Computed values

## wurtzite GaN in P63mc, Mn on Ga's site next to Sc on Ga's site, charge 0, spin 2, about Cs symmetry, nucleus: Ga with 4 N at 1.92 to 1.95 Å, 3.22 Å from the atom with the most spin, mean of 2 alike
HSE06 results
remark: the isotropic part lacks core polarization
⁶⁹Ga isotropic hyperfine coupling: 15.2 MHz
b(⁶⁹Ga) (axial hf term, A∥ = a + 2b): 1.02 MHz